DFT results

Task: estimate the PBEsol result for a neutral Pt vacancy (site 4 of 4) in Y2Pt9Ag (space group P4/mmm) (24-atom cell, from the pure elements) (remark: doubtful).
Answer: ΔEf 1.3 eV

Q: What does LDA give for a neutral N vacancy in SnGe2N4 (space group Fd-3m) (28-atom cell, from the pure elements) (remark: doubtful: it includes the strain energy of another functional's geometry)?
A: The ΔEf is 2.4 eV.